Crystal & Symmetry & System & Theory & Remark & Result & experimental value \\
\hline
rock-salt NTi & - & under 10 GPa & r2SCAN & - & electronic DOS in a window of about ±0.2 eV centered on the Fermi energy 0.393 states/eV per atom; Fermi velocity averaged over the Fermi surface 7.521 10⁵ m/s & - \\
cubic SbV3 & Pm-3n & at the lattice parameters of Nb3Sb & PBE & doubtful & electronic DOS in a window of about ±0.2 eV centered on the Fermi energy 0.811 states/eV per atom & - \\
tetragonal NTaV & P4/nmm & - & PBEsol & - & electronic DOS in a window of about ±0.2 eV centered on the Fermi energy 0.459 states/eV per atom; G_Hill 168.5 GPa; VRH Young's modulus 426.2 GPa; elastic stiffness coefficient c11 543.6 GPa; elastic stiffness coefficient c12 236.4 GPa; elastic stiffness coefficient c13 165.1 GPa & - \\
hexagonal close-packed Ru & - & under 6 GPa & LDA & - & electronic DOS in a window of about ±0.2 eV centered on the Fermi energy 0.725 states/eV per atom; Fermi velocity averaged over the Fermi surface 7.382 10⁵ m/s & - \\
rock-salt CNb & Fm-3m & - & PBE & - & electronic DOS in a window of about ±0.2 eV centered on the Fermi energy 0.363 states/eV per atom; Fermi velocity averaged over the Fermi surface 8.084 10⁵ m/s; polarization-averaged intraband plasma energy 7.500 eV; orientationally averaged ρλ figure of merit 7.145 10⁻¹⁶ Ω m² & - \\
Pt7Cu & Fm-3m & - & vdW-DF2 & - & electronic DOS in a window of about ±0.2 eV centered on the Fermi energy 1.523 states/eV per atom & - \\
tetragonal Ni2Si2Y & I4/mmm & - & vdW-DF-cx & - & electronic DOS in a window of about ±0.2 eV centered on the Fermi energy 0.622 states/eV per atom & - \\
rock-salt CTa & Fm-3m & under 2.5 GPa & LDA & - & electronic DOS in a window of about ±0.2 eV centered on the Fermi energy 0.308 states/eV per atom; Fermi velocity averaged over the Fermi surface 9.687 10⁵ m/s; G_Hill 240.0 GPa; VRH Young's modulus 591.9 GPa; elastic stiffness coefficient c11 829.5 GPa; elastic stiffness coefficient c12 140.2 GPa & CTa (B1, Fm-3m) at ambient pressure: shear modulus 220 GPa (300 K), C11 550 GPa (single crystal, neutron data), C12 150 GPa (single crystal, neutron data); CTa (Fm-3m) at ambient pressure: Young's modulus 560 GPa \\
B11 AgZr & - & - & WC & - & electronic DOS in a window of about ±0.2 eV centered on the Fermi energy 0.555 states/eV per atom; Fermi velocity averaged over the Fermi surface 5.037 10⁵ m/s & - \\
Li & Im-3m & - & r2SCAN & - & electronic DOS in a window of about ±0.2 eV centered on the Fermi energy 0.436 states/eV per atom; Fermi velocity averaged over the Fermi surface 9.321 10⁵ m/s; G_Hill 4.24 GPa; VRH Young's modulus 11.48 GPa; elastic stiffness coefficient c11 14.07 GPa; elastic stiffness coefficient c12 12.52 GPa & shear modulus 4.3 GPa (bcc), Young's modulus 11.47 GPa (bcc, 83 K), C11 13.5 GPa (cubic, single crystal, 298 K, adiabatic), C12 11.4 GPa (single crystal, 298 K, adiabatic) \\
cubic AlCu2Sc & Fm-3m & - & PBEsol & - & electronic DOS in a window of about ±0.2 eV centered on the Fermi energy 0.391 states/eV per atom; Fermi velocity averaged over the Fermi surface 5.618 10⁵ m/s; G_Hill 53.15 GPa; VRH Young's modulus 138.7 GPa; elastic stiffness coefficient c11 163.0 GPa; elastic stiffness coefficient c12 95.82 GPa & - \\
bcc Rb & - & - & optB88-vdW & - & electronic DOS in a window of about ±0.2 eV centered on the Fermi energy 0.797 states/eV per atom; Fermi velocity averaged over the Fermi surface 7.615 10⁵ m/s & - \\
A15 GaNb3 & - & - & revPBE & - & electronic DOS in a window of about ±0.2 eV centered on the Fermi energy 1.533 states/eV per atom & - \\
D022 Ga3Ta & - & +1.2% (001) biaxial strain & PBE & - & electronic DOS in a window of about ±0.2 eV centered on the Fermi energy 0.238 states/eV per atom; strain energy 4.335 meV per atom; average in-plane normal stress (+ tensile, − compressive) 3.408 GPa & - \\
Al2Cu & P-3m1 & - & rVV10 & - & electronic DOS in a window of about ±0.2 eV centered on the Fermi energy 0.274 states/eV per atom; Fermi velocity averaged over the Fermi surface 9.632 10⁵ m/s & - \\
half-Heusler MgPtSb & F-43m & - & LDA & - & electronic DOS in a window of about ±0.2 eV centered on the Fermi energy 0.407 states/eV per atom; Fermi velocity averaged over the Fermi surface 8.119 10⁵ m/s & - \\